Calculated properties

Task: estimate the RPBE ΔSCF on r2SCAN+rVV10 geometries result for a surface Cu atom (bonded to 8 Cu, and to Cl and Hf of the adsorbate; 0.1 Å above the adsorbate-free surface's top heavy atom; one of 4 alike) beside intact adsorbed HfCl4 on bare Cu(100) (coverage 0.99 per nm²) (remark: its lab check passed, but had no case like this).
Answer: core-level Cu 2p3/2 binding energy (from the Fermi level, calibrated to one measured line) 932.50 eV and core-level Cu 2p3/2 binding-energy shift (relative to the substrate's own line) -0.31 eV